{"formula": "BiSbO3", "sg": "#33", "xc": "r2SCAN+D3(BJ)", "mean clamped-ion dielectric constant": 4.937, "direction-averaged n(0)": 2.222}
{"formula": "RbHBrI", "sg": "#6", "xc": "LDA", "mean clamped-ion dielectric constant": 2.669, "direction-averaged n(0)": 1.634}